Formula	Space group	System	Functional	Remark	Result
orthorhombic Mg$_5$MnPt$_6$	Immm, no. 71	neutral platinum vacancy (next to 7 Mg, 1 Mn and 4 Pt), 24-atom cell, from the pure elements	r2SCAN+rVV10	doubtful: it includes the strain energy of another functional's geometry	defect formation energy 2.15 eV
tetragonal Al$_3$PAs$_2$	I-4m2, no. 119	(100) surface, 7.9 Å film	BLYP	-	ionization potential 5.07 eV
rhombohedral MnFe$_2$Ni$_2$	R-3m, no. 166	(0001) surface, 12.0 Å film	HSE06	doubtful: the cells may be in different spin or electronic states, so their differences needn't come from the stated change	net moment 2.37 μB per atom
tetragonal FePdP	P4/nmm, no. 129	(100) surface, 10.8 Å film	r2SCAN	-	work function 4.88 eV
trigonal Hf$_2$PdNi$_3$Al$_2$	P3m1, no. 156	(11-20) surface, 8.2 Å film	r2SCAN+rVV10	-	surface energy 2.39 J/m²
hexagonal Au$_2$Cu$_3$In	P-62m, no. 189	-	PET-OMat-S (machine-learned potential)	-	volume 15.8 Å³ per atom
Ti3Ru2Sn3	P-62m	-	MACE-MPA-0 (machine-learned potential)	-	lowest optical phonon at the zone centre (negative if imaginary) 75.16 cm⁻¹
monoclinic Cd$_4$Zn$_2$S$_3$Te$_3$	Cm, no. 8	-	r2SCAN	-	energy of formation -0.62 eV per atom
Y5PtTe4	I4/mmm	(110) surface, 8.9 Å film	BEEF-vdW	-	work function 3.38 eV
Ga6AlAsSb6	Imm2	neutral Al-on-Sb antisite (site 2 of 3), 28-atom cell, from the pure elements	LDA	doubtful: it includes the strain energy of another functional's geometry	defect formation energy 1.49 eV
Sc$_2$ZrN$_3$	-	(001)-oriented slab, about 10 Å thick ({110} on the underlying cubic axes)	HISS	-	density of states within about 0.2 eV of the Fermi level 0.268 states/eV per atom
rhombohedral TiGaF$_6$	R-3, no. 148	cobalt substituting for titanium, 1 in 4	TM	doubtful: it includes the strain energy of another functional's geometry	substitution energy 3.71 eV